GdMgTl [#186] was studied in r²SCAN, where its density equals 8.32 g/cm^3, its signed distance to the hull of all other phases (positive above) equals 37 meV per atom, its cohesion energy equals 2.98 eV/atom and its Fermi-level density of states equals 0.25 per eV per atom.

In experiments on FeO (cubic, Fm-3m), the density is 6 g/cm³ (298 K). Within r2SCAN+U, iron(II) oxide [#12] is found to have a density of 3.24 g/cm^3 and a signed distance to the hull of all other phases (positive above) of 171 meV per atom.

Within r²SCAN, LaCoNi4 [#65] is found to have a density of 8.42 g/cm^3, a signed distance to the hull of all other phases (positive above) of 35 meV per atom, a cohesion energy of 4.72 eV/atom and a Fermi-level density of states of 0.75 per eV per atom.

Measurements on La2Be2O5 (C2/c) find a density of 6.061 g/cm³ (monoclinic, single crystal). lanthanum beryllate [#15] was studied in r²SCAN, where its density equals 6.07 g/cm^3, its signed distance to the hull of all other phases (positive above) equals 10 meV per atom and its cohesion energy equals 6.66 eV/atom.